r²SCAN+U+rVV10 and HSE06 gives Cs3FeBr5 (I4/mcm, No. 140) a total (electronic + ionic) dielectric constant of 6.
r²SCAN gives MgBeSi2As4 (I-4, No. 82) a total (electronic + ionic) dielectric constant of 11.
r²SCAN gives KCuZrSe3 (Cmcm, No. 63) a total (electronic + ionic) dielectric constant of 73.
r²SCAN predicts that MgZnS2 (Cm, No. 8) has a total (electronic + ionic) dielectric constant of 7.